First-principles data

With DFT-r2SCAN, we obtain for Mo₂RhNi (Pmmn, no. 59) (+0.75% (001) biaxial strain) an average volume per atom of 13.9 Å³/atom. With PET-MAD-S 1.6 (machine-learned potential), we obtain for Pd₆PTe₂ (I4mm, no. 107) an average volume per atom of 18.2 Å³/atom.